Calculated properties

| Formula | Case | Method | Result |
|---|---|---|---|
| Co(cyclo[CCHCHCHCH]) adsorbed on Si-terminated CoSi2(111) precovered with 2.0 Co(Cp) per nm² | in-plane cell area 1.49 nm² | rev-vdW-DF2 | shortest adsorbate-to-substrate Co–Si bond distance 2.42 Å; minimum Co(ads)-Co(surf) bond distance 2.67 Å; shortest adsorbate-to-substrate C–Si bond distance 1.93 Å; d_max(Co-C) within the adsorbate 2.14 Å; length of the longest C-C bond within the adsorbed species 1.45 Å |
| Co(cyclo[CCHCHCHCH])Cp adsorbed on Co/Si-terminated CoSi(100) | - | rev-vdW-DF2 | shortest adsorbate-to-substrate Co–Si bond distance 2.27 Å; minimum Co(ads)-Co(surf) bond distance 2.52 Å; shortest adsorbate-to-substrate C–Co bond distance 2.04 Å; shortest adsorbate-to-substrate C–Si bond distance 1.88 Å; d_max(Co-C) within the adsorbate 2.14 Å; length of the longest C-C bond within the adsorbed species 1.56 Å |